chlorine substituting for oxygen in amorphous indium gallium zinc oxide (In:Ga:Zn = 4:1:1) (site mean, EF set to the CBM, μ values = ½E(Cl2) and ½E(O2)) was studied in HISS (remark: a learned potential made the glass; not checked against measurements; some sites trap no further electrons), where its formation energy (charge +1) equals 2.12 eV.
the gas-phase dissociation GeH3Et → GeH3 + C2H5 was studied in r²SCAN-D4//ωB97X-D3(BJ) (remark: not checked against measurements), where its bond dissociation energy at 0 K equals 2.88 eV.
the gas-phase dissociative ionization e⁻ + AsH2(SiMe3) → AsH2⁺ + SiMe3 + 2 e⁻ was studied in PBE0-D3(BJ)//ωB97X-D3(BJ) (remark: not checked against measurements), where its thermochemical threshold energy at 0 K equals 12.40 eV.
Within PBEsol on r²SCAN geometries, Mn on Cd's site at the coherent twin boundary on (111) in CdTe (F-43m) (a rotation twin, charge 0) (remark: not checked against measurements) is found to have a segregation energy (on the site nearest the fault plane, negative if bound) of -0.001 eV.
Within r²SCAN+rVV10, hydroxylated rutile SnO2(110), with 4.7 terminal OH and 4.7 bridging OH per nm², after adsorbing 6.2 HCl per nm² (1.29 nm² surface cell) (remark: sensitive to the slab's thickness) is found to have a mean Bader charge (added H bonded to 1 O) of 0.63 e and a mean H-O bond length (added H bonded to 1 O) of 1.014 Å.
HfO2 (polar orthorhombic, No. 29) doped with Y on 6.25% of cation sites and F on 3.12% of anion sites (unstressed, one Hf30Y2O62F2 SQS, uniform polarization inversion, SA-type oxygen displacement across the cation planes, Pbcm structure on the path) was studied in DFT-LDA (remark: the same calculation in r2SCAN+rVV10 missed its lab check; real films switch at far lower fields), where its intrinsic coercive field from the path's steepest slope (forward) equals 20.4 MV/cm and its intrinsic coercive field from the path's steepest slope (backward) equals 20.9 MV/cm.
Within PBEsol on HSE06 geometries, the H interstitial adjacent to the H interstitial in monoclinic zirconia (charge -1, spin 1/2, about C1 symmetry, nucleus: Zr with 7 O at 2.06 to 2.28 Å, 3.32 Å from the atom with the most spin) (remark: this charge is never the stable one) is found to have a net spin on the atom (in its Voronoi cell) of 0.044 electrons.
Within LAK + defect scattering theory, I on Nb's site in Nb (Im-3m) is found to have a residual resistivity in the dilute limit of 6.47 μΩ cm per at.%.
Within r²SCAN+rVV10, the reaction O-H* + In(acac)3 → O-In(acac)2* + Hacac (first ligand exchange) on amorphous InGaZnO4 with 6.9×10¹⁴ OH/cm² (1.16 nm² surface cell) (remark: not checked against measurements; one patch of a glass that a learned potential made) is found to have an adsorption energy before reaction (negative if bound) of -1.97 eV, a reaction energy (from the separated reactants to the separated products) of -1.08 eV, a reaction energy (from the separated reactants to the adsorbed products, before desorption) of -1.40 eV and a desorption energy of the gaseous product of 0.31 eV.
the gas-phase dissociative ionization e⁻ + AlMe3(AsH3) → AlMe2(AsH3) + CH3⁺ + 2 e⁻ was studied in PBE0-D3(BJ)//ωB97X-D3(BJ) (remark: not checked against measurements), where its thermochemical threshold energy at 0 K equals 13.38 eV.
Within transition-state theory on r²SCAN+rVV10, the reaction Si-OH + H2O → Si-OH + H2O of one molecule with one Si-OH bond in a-SiO2 with OH:Si = 1:6 (Si36O75H6 cell) (local environment of one typical 1.6 Å bond: 4 O around the attacked Si, 1 H and 1 Si on the leaving O, whose remaining bond makes 126° with that bond) (remark: not checked against measurements; the glass is a bond-switching model; other bonds change too; may be several orders of magnitude too high; no tunnelling or back reaction) is found to have a log10 of the rate per bond in s⁻¹ (in equilibrium with the gas at 1 bar, 25 °C) of -9.0.
an adsorbed Pd monomer on graphene was studied in transition-state theory on rev-vdW-DF2 with r²SCAN+rVV10's prefactor (remark: the same calculation in r2SCAN+rVV10 missed its lab check on barriers; only a scale, as the barrier is under 3 kT), where its rate per path of hopping in the easiest direction (25 °C) equals 4.7e+11 s⁻¹, its rate per path of hopping in the easiest direction (100 °C) equals 6.2e+11 s⁻¹, its rate per path of hopping in the easiest direction (250 °C) equals 8.6e+11 s⁻¹ and its rate per path of hopping in the easiest direction (400 °C) equals 1e+12 s⁻¹.